Calculated properties

* rock-salt AlN co-doped with 16.7 at.% Ca and 16.7 at.% Ge (cation basis), stress-free, one quasi-random Al32Ca8Ge8N48 cell: r²SCAN (remark: the same calculation in r2SCAN+rVV10 missed its lab check) energy relative to the wurtzite phase 467.3 meV per formula unit
* inward hopping of F at the Si termination of IrSi(011), axes b < a < c, the most weakly bound atom of an adsorbed layer of 5.1 F atoms/nm² (4 per cell), with the others left on the surface, from its most stable site on the surface to that up to 2.15 Å deep: BEEF-vdW on rescaled rev-vdW-DF2 geometries (remark: not checked against measurements; a lower route may have been missed) overall barrier (without zero-point energy) 5.48 eV
* reaction Ir(Me-amd)(CO)2* → Ir(CO)2* + Me-amd* on Ir(111) precovered with 5.6 CO per nm², 1.61 nm² cell, Me-amd: N,N'-dimethylacetamidinate: rev-vdW-DF2 (remark: this method missed its lab check on clean surfaces' barriers; a lower path may have been missed; DFT didn't follow the whole path) activation barrier from the adsorbed reactant 0.85 eV, energy of the transition state relative to the gas-phase reactant -1.71 eV
* non-crystalline In–Ga–Zn oxide with [In]:[Ga]:[Zn] = 2:1:1, O atom (of those within 4 Å) whose 1s level changes most at an O vacancy holding one H (charge +1): HSE06 ΔSCF on r2SCAN geometries (remark: not checked against measurements; a learned potential made the glass; some sites include a lasting rearrangement of the glass) scatter (1σ) of the core-level O 1s binding-energy shift (over 24 sites) 0.39 eV
* V_O defect in amorphous In-Y oxide, In/Y = 5/1, 11 sampled sites that can trap electrons, Fermi level at the conduction band minimum: r²SCAN (remark: a learned potential made the glass; not checked against measurements) share of sites whose stable charge is +2 91 %, share of sites whose stable charge is 0 9 %
* low-cristobalite SiO2(101) (single-silanol coverage: 4.9 nm⁻²), gain peak (mostly the Si-O stretch of O bonded to Mg and Si) in the infrared difference spectrum (after less before, reacting groups only, field normal to the surface, 20 cm-1 line width) of the step Mg-O-H* + Hf(NMe2)4 → Mg-O-Hf(NMe2)3* + HNMe2 (earlier: MgCp2 binds at O-H and loses Cp as CpH, then H2O replaces the grafted group's Cp with OH, releasing CpH), 1.6 nm² cell: r2SCAN+rVV10 (remark: not checked against measurements; other bonds also changed, which the equation doesn't show; the product may have lower forms) infrared intensity gained (per cell, as that of one line of the same height) 120 km/mol
* zinc-blende InP [F-43m], C on P's site next to Cd on In's site, charge -1, spin 1/2, about C3v symmetry, nucleus: Cd with 3 P at 2.56 Å and 1 C at 2.67 Å, part of the defect, 2.67 Å from the atom with the most spin: DD-PBE0 on HSE06 geometries (remark: the isotropic part lacks core polarization) isotropic ¹¹¹Cd hyperfine coupling a 142 MHz, axial ¹¹¹Cd hyperfine coupling b (A∥ = a + 2b) -34.5 MHz
* AlN, Zr-Mg pair (Zr(Al)–Mg(Al)), charge +1, spin 1/2, about Cs symmetry, nucleus: Al with 4 N at 1.87 to 1.91 Å, 1.91 Å from the atom with the most spin, mean of 2 alike: DD-PBE0 on HSE06 geometries (remark: the isotropic part lacks core polarization) isotropic ²⁷Al hyperfine coupling a -26.4 MHz, axial ²⁷Al hyperfine coupling b (A∥ = a + 2b) 1.05 MHz
* a single Y adatom on monolayer WSe2: r2SCAN+rVV10 (remark: this method missed its lab check on barriers) hopping diffusion barrier in the easiest direction 0.515 eV
* ZnO(10-10) (wurtzite), fluorinated, 11.9 F per square nanometre, surface Zn atom (bonded to O and 2 F, and to N of the adsorbate; 0.1 Å below the adsorbate-free surface's top heavy atom) beside intact adsorbed SiMe3(NMe2), coverage 0.75 per nm²: PBEsol ΔSCF on r2SCAN+rVV10 geometries (remark: its lab check passed, but had no case like this; the surface is metastable, as it has a lower form; a bond of the surface opens) core-level Zn 2p3/2 binding-energy shift (relative to the substrate's own line) 0.59 eV
* a-GaZnO (Ga:Zn = 5:1), O atom (bonded to 2 Ga and 1 Zn; 3.70 Å from the defect) at interstitial H (charge +1; as a hydroxyl; nearest metals Ga at 2.4 Å, Zn at 2.5 Å, Zn at 2.5 Å, Ga at 2.6 Å and Ga at 2.8 Å): r²SCAN (remark: such values missed their lab check; a learned potential made the glass) quadrupole coupling C_Q of ¹⁷O 5.17 MHz, field-gradient asymmetry η 0.54
* adsorbed HI on Mo(110) (cyclopentadienyl precoverage 2.3 nm⁻²), 1.75 nm² cell: optB88-vdW//rev-vdW-DF2 (remark: the same calculation in rev-vdW-DF2 missed its lab check on clean surfaces) adsorption energy (negative if bound) -0.92 eV
* reaction RhCp(CO)* → Rh(Cp)* + CO* on Rh(100): RPBE//rev-vdW-DF2 (remark: a ligand is bound by another atom than usual; an adsorbate's ring lies on the surface, and has nearly left its metal) activation barrier from the adsorbed reactant 0.00 eV
* baddeleyite-type HfO2, vacancy-Ca pair (V(O)–Ca(Hf)), charge -1, spin 1/2, on the O site with 3 Hf at a mean 2.08 Å, about C1 symmetry: PBEsol on HSE06 geometries net spin on all the Ca atoms 0.12 electrons, net spin on all the Hf atoms 0.56 electrons, net spin on all the O atoms 0.31 electrons
* cubic CoAl [Pm-3m, cubic], He in an interstitial position, most stable site, He next to 2 Co, He taken from He gas: r2SCAN+rVV10 on rescaled r2SCAN geometries (remark: not checked against measurements; run without spin, though r2SCAN would give the crystal moments) solution energy (without zero-point energy) 5.88 eV, solution energy (with zero-point energy from r2SCAN) 5.98 eV
* pristine RuO2(110) surface, etch step CHF3(g) → CHF2 (on 1 O and 1 Ru) + F (on 1 Ru) (CHF3 breaking its C-F bond), 1.18 nm² cell: transition-state theory on RPBE//r2SCAN+rVV10 (remark: not checked against measurements; its electronic state is in doubt; r2SCAN+rVV10's magnetism here may be an artefact) log10 of the rate of crossing the barrier in s⁻¹ (from the gas at 1 Torr, per free site, 25 °C) -30.1, log10 of the rate of crossing the barrier in s⁻¹ (from the gas at 1 Torr, per free site, 250 °C) -16.7, log10 of the rate of crossing the barrier in s⁻¹ (from the gas at 1 Torr, per free site, 600 °C) -9.3
* clean Ta(110), surface Ta atom (bonded to H and 10 Ta, and to N of the adsorbate; level with the adsorbate-free surface's top heavy atom) beside the adsorbed product of the step NH3 → NH2* + H* (NH3 dissociates at a bond to H), coverage 0.81 per nm²: r2SCAN on r2SCAN+rVV10 geometries (remark: the product may have lower forms) Bader charge of Ta (ground state) 0.38 e, Bader charge of Ta (with the core hole, counting its charge) -0.32 e
* interstitial Nb inside the layer in free-standing monolayer 2H-MoS2: r2SCAN+rVV10 with spin–orbit coupling (remark: the same atoms are lower as another defect; such values missed their lab check) transition level above valence band (0/-1) 1.14 eV, transition level below conduction band (0/-1) 0.59 eV, transition level relative to the vacuum level (0/-1) -4.98 eV
* the reaction AlH2* → AlH* + H* on Al-terminated NiAl(100): RPBE//rev-vdW-DF2 (remark: this method puts whole depositions too far uphill) reaction energy (each species adsorbed separately) -0.35 eV
* reaction Ru(hfac)2(CO)2* → Ru(CF3C(O)CC(CF3)O)(hfac)(CO)2* + H* on Ru(0001) precovered with 5.0 O per nm², 1.59 nm² cell, hfac: hexafluoroacetylacetonate: RPBE//rev-vdW-DF2 (remark: the barrier may be too high, as the path starts above the reactants' lowest state; any barrier to entering the layer is left out) energy of the transition state relative to the gas-phase reactant 4.01 eV
* amorphous Ga-Zn oxide (Ga:Zn = 1:2), O atom (bonded to 2 Ga and 2 Zn; 3.29 Å from the defect) at interstitial H (charge +1; as a hydroxyl; nearest metals Zn at 2.5 Å, Zn at 2.5 Å, Zn at 2.5 Å, Zn at 2.8 Å and Zn at 2.8 Å): HSE06 on r2SCAN geometries (remark: such values missed their lab check; a learned potential made the glass) quadrupole coupling C_Q of ¹⁷O 2.24 MHz
* amorphous In-Ga-Zn oxide (In:Ga:Zn = 1:3:2), O atom (bonded to 3 Ga at 1.85 to 1.89 Å), defect-free, quenched sample 8: r2SCAN with semicore states (remark: such values missed their lab check; a learned potential made the glass) quadrupole coupling C_Q of ¹⁷O 6.05 MHz
* Br-covered Pd(111) at a coverage of 3.8 Br atoms/nm², starting from the clean surface, reaction Br(g) → Br(surface), 0.79 nm² cell: RPBE//r2SCAN+rVV10 (remark: r2SCAN+rVV10 missed its lab check; its electronic state is in doubt; r2SCAN+rVV10's magnetism here may be an artefact) mean reaction energy (from zero up to this coverage) -2.38 eV
* thermal ALD of ZrSi2 on ZrSi2(021) with Si termination (lattice axes c < a < b), ZrCl4 then SiCl4 then H2, doses: 10 Pa for 2 s then 100 Pa for 10 s then 100 Pa for 10 s, with 5 s purges: a mean-field microkinetic model on optB88-vdW//rev-vdW-DF2 (worse than guessing on published processes) (remark: this model missed its lab check; some by-products' volatility is assumed; no growth of ZrSi2; that may be false, as this functional puts deposition too far uphill) net Si growth per cycle (300 °C) 0.00 atoms/nm², net Zr growth per cycle (300 °C) 0.00 atoms/nm², net Si growth per cycle (400 °C) 0.099 atoms/nm², net Zr growth per cycle (400 °C) 0.050 atoms/nm²